DFT results

hybrid DFT (HSE06) predicts that lead incorporated on the zinc sublattice (Pb_Zn) in wurtzite ZnO (charge +1, spin 1/2, about C3v symmetry, nucleus: Zn with 4 O at 1.97 to 1.98 Å, 5.24 Å from the atom with the most spin) (remark: the isotropic part lacks core polarization) has a ⁶⁷Zn Fermi contact parameter a of -0.82 MHz and a ⁶⁷Zn anisotropic hyperfine constant b (A∥ = a + 2b) of 0.07 MHz.